DFT results

According to TASK, an O vacancy with 2 N in place of 2 O beside it near the interface of orthorhombic HfO2(100) on amorphous SiO2 (0.7 Å into the orthorhombic HfO2 from interface 1) (remark: one site in one model; a metastable level in HSE06; includes a wider rearrangement of the stack; the same calculation in HSE06 missed its lab check) has a trap energy above the o-HfO2 valence band maximum, +1/0 transition of 1.43 eV.